With HSE06, we obtain for Cd$_6$PbTe$_7$ [#160] a calculated band gap of 1.6 eV.
Calculations on InAuS$_2$ [#84] with HSE06 yield a calculated band gap of 3.7 eV.
Calculations on MgPb$_2$Se$_3$ [#71] ((001) plane strained biaxially by +3%, remaining dimensions unchanged) with HSE06 yield a calculated band gap of 1.3 eV.
Calculations on ZrTiNbSb [I4/mmm] with HSE06 yield a calculated band gap of 0.0 eV.
Calculations on Au$_2$KCsCl$_8$ [#5] with HSE06 yield a calculated band gap of 3.4 eV.
Calculations on Na$_2$K$_3$Br$_5$ [#139] with HSE06 yield a calculated band gap of 5.3 eV.
With BEEF-vdW, we obtain for Au$_5$Li [#10] (at the lattice parameters of CuAu$_5$) a calculated band gap of 0.0 eV.
With LMBJ, we obtain for PbSiO3 [Pmmn] (on the lattice of PbCO3) a calculated band gap of 4.5 eV.
With HSE06, we obtain for Ag$_2$Cd$_2$Pt [#8] a calculated band gap of 0.0 eV.
With TPSS, we obtain for In$_4$BPAs$_4$ [#44] a calculated band gap of 0.0 eV.
With B3LYP+SOC, we obtain for Hg$_4$Mg$_3$Se$_7$ [#160] (R3m configuration, 14% heteroatomic pairs) a calculated band gap of 0.6 eV.
With rVV10, we obtain for CoFe$_7$ [#47] (at the lattice parameters of Fe$_7$Pt) a calculated band gap of 0.0 eV.
With r2SCAN, we obtain for CoHfSi [#166] (at the lattice parameters of VCoSi) a calculated band gap of 0.0 eV.
With DD-PBE0, we obtain for C$_{22}$H$_{18}$O$_2$ [#2] (external pressure of 3 GPa) a calculated band gap of 4.0 eV.
Calculations on Cd$_2$PbSTe$_2$ [#44] with r2SCAN yield a calculated band gap of 1.3 eV.
With PBE0, we obtain for TiMgO$_3$ [#155] (R32 configuration, 12% heteroatomic pairs) a calculated band gap of 3.1 eV. Experimentally, TiMgO3 (R-3) has a band gap of 3.7 eV (298 K).
With HSE06, we obtain for GdVO4 [I41/amd] a calculated band gap of 4.4 eV.
With M06-SX, we obtain for InAlB$_8$P$_6$Sb$_4$ [#6] a calculated band gap of 0.8 eV.
With HSE06, we obtain for HgPbCdMgSe$_4$ [#82] a calculated band gap of 1.6 eV.
Calculations on Co$_4$FeTa [#216] with HISS yield a calculated band gap of 0.0 eV.
Calculations on NbHf$_2$TiO$_8$ [#8] with r2SCAN yield a calculated band gap of 0.0 eV.
With DD-RSH-CAM, we obtain for C$_{10}$H$_{16}$N$_2$S$_2$ [#2] (external pressure of 1 GPa) a calculated band gap of 4.8 eV.
Calculations on NaBrF [#139] (at the lattice parameters of NaClF) with B1WC yield a calculated band gap of 1.8 eV.
Calculations on MnP-type MoAs [Pnma] (+1.5% uniaxial strain along [010], other dimensions held) with HSEsol yield a calculated band gap of 0.0 eV.